a-SiO2 (4.1 OH/nm²), full inhibitor layer of tris(dimethylamino)(methyl)silane (bound by SiMe(NMe2)3 + H* → SiC5H15N2* + C2H7N), grafting density 1.4 molecules/nm², 1.45 nm² simulation cell | r²SCAN+rVV10 (remark: one patch of a glass that a learned potential made; the slab has a lower form) | mean length of the Si-O bonds to the surface: 1.65 Å | mean Bader charge of a molecule's largest adsorbed fragment: 0.91 e | change in the cell's dipole moment from the uninhibited surface (positive if its positive end points outward): 0.57 e Å